Simulation summary

Within HSE06, interstitial Hf in diamond cubic Si (Fd-3m) (charge +1, spin 3/2, about Td symmetry, nucleus: Si with 4 Si at 2.36 Å, 8.06 Å from the atom with the most spin, mean of 24 alike) is found to have a N↑ − N↓ in the atom's Voronoi cell of 0.005 electrons, a site-projected net spin of s character (PAW sphere) of 0.001 electrons and an atomic p spin population ρp (PAW sphere) of 0.001 electrons. Within r²SCAN on HSE06 geometries, a missing oxygen atom (v_O) in polar orthorhombic HfO₂ (Pca2₁) (charge +1, spin 1/2, on the O site with 3 Hf at a mean 2.10 Å, about C1 symmetry, nucleus: Hf with 6 O at 2.03 to 2.18 Å, 3.9 Å from the atom with the most spin) (remark: the electron may be partly the host's own) is found to have a N↑ − N↓ in the atom's Voronoi cell of 0.183 electrons. P on Si's site next to interstitial O in 4H-SiC (P63mc) (4H polytype, charge 0, spin 1/2, on the hexagonal site of Si, about Cs symmetry, nucleus: P with 1 O at 1.59 Å and 3 C at 1.81 to 1.83 Å, part of the defect and with the most spin) was studied in HSE06 (remark: this charge is never the stable one), where its N↑ − N↓ in the atom's Voronoi cell equals 0.304 electrons, its site-projected net spin of s character (PAW sphere) equals 0.023 electrons, its atomic p spin population ρp (PAW sphere) equals 0.111 electrons and its d-orbital spin population in the atom's PAW sphere equals 0.057 electrons. Within DD-PBE0 on HSE06 geometries, a vacancy of N next to interstitial H in β-Si3N4 (P63/m) (charge -3, spin 1/2, on the N site with 3 Si at a mean 1.74 Å, about Cs symmetry, nucleus: Si with 1 H at 1.57 Å, 3 N at 1.96 to 2.06 Å and 2 Si at 2.38 Å, with the most spin) is found to have a N↑ − N↓ in the atom's Voronoi cell of 0.198 electrons.